orthorhombic AlVS₄ (I222); hybrid DFT (HSE06); calculated minimum direct energy gap: 1.80 eV
PbBi(OH)Te2·2H2O (Cm); hybrid DFT (HSE06); calculated minimum direct energy gap: 1.93 eV
trigonal MgZn₂P₂ (P3̄m1); hybrid DFT (HSE06); calculated minimum direct energy gap: 2.18 eV
orthorhombic Ba₂Re₂O₉ (P2₁2₁2₁); DFT (PBEsol); calculated minimum direct energy gap: 2.41 eV; calculated band gap with SOC: 2.28 eV
monoclinic RbInS₂ (C2/c); hybrid DFT (HSE06); calculated minimum direct energy gap: 3.28 eV
tetragonal ZnBe₂S₃ (I4̄m2); hybrid DFT (HSE06); calculated minimum direct energy gap: 4.31 eV; mass per unit volume: 3.09 g/cm3; energy relative to competing phases: 36 meV per atom
Na3Cu3SeS2 (Cmcm); hybrid DFT (HSE06); calculated minimum direct energy gap: 1.48 eV; calculated band gap with SOC: 1.47 eV
rhombohedral CaCeAs₂ (R3̄m); hybrid DFT (HSE06); calculated minimum direct energy gap: 1.54 eV